Simulation summary

Formula	Symmetry	Case	Functional	Remark	Result
ZrTi$_{3}$O$_{8}$	Pm, no. 6	+2.4% uniaxial strain along [010], other dimensions held	SG4	-	theoretical smallest direct gap 2.546 eV
V3GaC	Cmcm	-	r²SCAN	-	longest distance from C to its first shell of neighbours 2.026 Å
RhC$_{6}$N$_{6}$H$_{3}$	P$\bar{3}$1m, no. 162	-	HSE	-	theoretical smallest direct gap 7.114 eV; hole mass (harmonic mean over directions) 2.699 m_e
Mo$_{6}$AlSi	P4/mmm, no. 123	-	PET-OMat-S (machine-learned potential)	doubtful: the cell is unstable against strain in DFT	elastic constant C44 48.15 GPa; Poisson's ratio (Hill average) 0.430
WCrNi$_{6}$	Pmm2, no. 25	-	PET-OMat-S (machine-learned potential)	-	formation energy -0.06 eV per atom
C$_{28}$H$_{16}$N$_{2}$	C2/c, no. 15	+1.2% shear strain between [010] and [001]	DD-r²SCANH	doubtful: the k-mesh, or the interpolation on it, may be too coarse	theoretical band gap 2.73 eV
Rb$_{2}$CuNiCl$_{6}$	P$\bar{3}$m1, no. 164	-	r²SCAN	-	formation energy -1.44 eV per atom
Ba$_{4}$NiSbO$_{8}$	Cmmm, no. 65	-	B3PW91	-	theoretical band gap 1.98 eV